DFT results

α-quartz SiO2 (space group P3221), vanadium (V, which isn't a vacancy) on Si's site, charge -1, spin 1, about C2 symmetry, nucleus: O with 2 Si at 1.61 to 1.63 Å, 4.04 Å from the atom with the most spin, mean of 2 alike
functional: r2SCAN on HSE06 geometries
remark: in a test radical the isotropic part was over 25% off the all-electron value
¹⁷O A_iso: -0.50 MHz
anisotropic part b of the ¹⁷O hyperfine interaction (A∥ = a_iso + 2b): -0.21 MHz

baddeleyite-type hafnia, complex formed by an interstitial hydrogen atom and a silicon atom occupying a hafnium lattice site (H_i–Si_Hf), charge 0, spin 1/2, about C1 symmetry, nucleus: O with 1 Si at 1.67 Å and 2 Hf at 2.13 to 2.18 Å, 1.67 Å from the atom with the most spin
functional: DD-PBE0 on HSE06 geometries
remark: this charge is never the stable one
¹⁷O A_iso: -56.1 MHz
anisotropic part b of the ¹⁷O hyperfine interaction (A∥ = a_iso + 2b): -13.0 MHz
eQV_zz/h at the ¹⁷O nucleus: -3.01 MHz
net unpaired spin inside the atomic Voronoi polyhedron: 0.075 electrons